First-principles data

AuPdLaGe$_{2}$ (P4/nmm)
functional: DFT-r2SCAN
wavelength of the dip in reflectivity: 610 nm
reflectivity at the dip wavelength: 47 %

AlInY$_{4}$O (Cmcm)
functional: DFT-r2SCAN
wavelength of the dip in reflectivity: 520 nm
reflectivity at the dip wavelength: 42 %

Rb2NiBr6 (Fm-3m)
functional: r2SCAN+U+rVV10
wavelength of the dip in reflectivity: 750 nm
reflectivity at the dip wavelength: 2 %

ZnIr$_{3}$La$_{2}$Sb$_{4}$ (P$\bar{4}$m2)
functional: DFT-r2SCAN
wavelength of the dip in reflectivity: 520 nm
reflectivity at the dip wavelength: 41 %

CuBaSb$_{2}$ (P4/nmm)
functional: r2SCAN+rVV10
wavelength of the dip in reflectivity: 520 nm
reflectivity at the dip wavelength: 24 %

Y2RhAu (Amm2)
functional: DFT-r2SCAN
wavelength of the dip in reflectivity: 540 nm
reflectivity at the dip wavelength: 50 %

ZnPdRhTi (I$\bar{4}$m2)
functional: DFT-r2SCAN
wavelength of the dip in reflectivity: 480 nm
reflectivity at the dip wavelength: 50 %

La$_{5}$Te$_{4}$S (I4/mmm)
functional: r2SCAN+rVV10
wavelength of the dip in reflectivity: 480 nm
reflectivity at the dip wavelength: 14 %

CuY$_{2}$Sb$_{4}$ (P$\bar{4}$m2)
functional: r2SCAN+rVV10
wavelength of the dip in reflectivity: 480 nm
reflectivity at the dip wavelength: 42 %

Ni$_{3}$Mg$_{2}$Sc$_{2}$ (R$\bar{3}$m)
functional: DFT-r2SCAN
wavelength of the dip in reflectivity: 420 nm
reflectivity at the dip wavelength: 42 %

Y4SbTe3 (Pm-3m)
functional: r2SCAN+rVV10
wavelength of the dip in reflectivity: 660 nm
reflectivity at the dip wavelength: 17 %

Y$_{6}$PSe$_{3}$S$_{2}$ (C2/m)
functional: DFT-r2SCAN
wavelength of the dip in reflectivity: 440 nm
reflectivity at the dip wavelength: 11 %

MnAgSe$_{2}$ (P$\bar{3}$m1)
functional: DFT-r2SCAN
wavelength of the dip in reflectivity: 620 nm
reflectivity at the dip wavelength: 21 %

AgPdLa (Pmma)
functional: DFT-r2SCAN
wavelength of the dip in reflectivity: 610 nm
reflectivity at the dip wavelength: 41 %

ZnRh$_{3}$Ti$_{2}$ (P4/mmm)
functional: DFT-r2SCAN
wavelength of the dip in reflectivity: 620 nm
reflectivity at the dip wavelength: 46 %

CuAu-ordered InCuSe$_{2}$
functional: r2SCAN+rVV10
wavelength of the dip in reflectivity: 440 nm
reflectivity at the dip wavelength: 25 %

SnAgBa$_{2}$ (Fm$\bar{3}$m)
functional: DFT-r2SCAN
wavelength of the dip in reflectivity: 640 nm
reflectivity at the dip wavelength: 41 %

RuCo$_{2}$Hf$_{3}$ (P4/mmm)
functional: DFT-r2SCAN
wavelength of the dip in reflectivity: 600 nm
reflectivity at the dip wavelength: 44 %

MoHf$_{4}$Ge$_{3}$ (I4/mcm)
functional: DFT-r2SCAN
wavelength of the dip in reflectivity: 510 nm
reflectivity at the dip wavelength: 42 %

LaMgPtAu (R3m)
functional: DFT-r2SCAN
wavelength of the dip in reflectivity: 470 nm
reflectivity at the dip wavelength: 32 %

Ca2Zn3AlGe4 (P-4m2)
functional: DFT-r2SCAN
wavelength of the dip in reflectivity: 700 nm
reflectivity at the dip wavelength: 47 %

Ga$_{2}$ZnRhSc$_{4}$ (R$\bar{3}$m)
functional: DFT-r2SCAN
wavelength of the dip in reflectivity: 460 nm
reflectivity at the dip wavelength: 43 %

TiZrCSe (P$\bar{3}$m1)
functional: DFT-r2SCAN
wavelength of the dip in reflectivity: 400 nm
reflectivity at the dip wavelength: 33 %

ZnNiCa$_{2}$ (Amm2)
functional: DFT-r2SCAN
wavelength of the dip in reflectivity: 470 nm
reflectivity at the dip wavelength: 56 %

In$_{5}$ZnZr$_{6}$ (Cmmm)
functional: DFT-r2SCAN
wavelength of the dip in reflectivity: 530 nm
reflectivity at the dip wavelength: 44 %

AgTi$_{2}$C (P6$_{3}$/mmc)
functional: DFT-r2SCAN
wavelength of the dip in reflectivity: 420 nm
reflectivity at the dip wavelength: 35 %

Mo$_{5}$V$_{6}$Sb (Immm)
functional: DFT-r2SCAN
wavelength of the dip in reflectivity: 530 nm
reflectivity at the dip wavelength: 56 %

ScTiCu (P4/nmm)
functional: DFT-r2SCAN
wavelength of the dip in reflectivity: 730 nm
reflectivity at the dip wavelength: 59 %

Zn$_{5}$Mg$_{3}$ (Cmmm)
functional: DFT-r2SCAN
wavelength of the dip in reflectivity: 720 nm
reflectivity at the dip wavelength: 83 %

Ag$_{3}$Ca$_{3}$Sb$_{2}$As (P$\bar{6}$2m)
functional: DFT-r2SCAN
wavelength of the dip in reflectivity: 700 nm
reflectivity at the dip wavelength: 39 %

In$_{9}$Ag$_{2}$Y$_{3}$ (Immm)
functional: DFT-r2SCAN
wavelength of the dip in reflectivity: 520 nm
reflectivity at the dip wavelength: 59 %

AlCu$_{2}$Mg (P6$_{3}$/mmc)
functional: DFT-r2SCAN
wavelength of the dip in reflectivity: 420 nm
reflectivity at the dip wavelength: 48 %